Computed values

CoCu₂Ni [C2/m] by DFT (PBEsol) → mean distance from Cu to its 12 nearest neighbours 2.482 Å
Cu₃Ni₃Sn₂ [Fmmm] by r2SCAN meta-GGA → mean distance from Cu to its 12 nearest neighbours 2.653 Å
RhCuAg₃ [Cm] by r2SCAN meta-GGA → mean distance from Cu to its 12 nearest neighbours 2.786 Å, mean distance from Ag to its 12 nearest neighbours 2.799 Å
Mg₄CuAg₃Al₄ [P2/m] by r2SCAN meta-GGA → mean distance from Cu to its 12 nearest neighbours 2.844 Å, mean distance from Ag to its 12 nearest neighbours 2.882 Å
Pd₆CuAu₂Zn₃ [Cmmm] by DFT (PBEsol) → mean distance from Cu to its 12 nearest neighbours 2.784 Å
V₂Cu₅Pd [C222] by r2SCAN meta-GGA (remark: not the ground state) → mean distance from Cu to its 12 nearest neighbours 2.622 Å